r2SCAN+rVV10 run on glassy As2Se3, reaction Se-Se + H2O → Se-OH + H-Se of one molecule with one Se-Se bond, at one 2.31 Å bond picked as typical, with the attacked Se bonded to 1 Se and 1 As, and the leaving Se to 1 Se and 1 As at an angle of 103° to the bond, at the transition state (remark: a learned potential made the glass; other bonds change too) finished: Bader charge of the attacked Se = 0.21 e, Bader charge of the leaving Se = -0.38 e, Bader charge of the molecule's O = -1.08 e, Bader charge of the transferred H = 0.29 e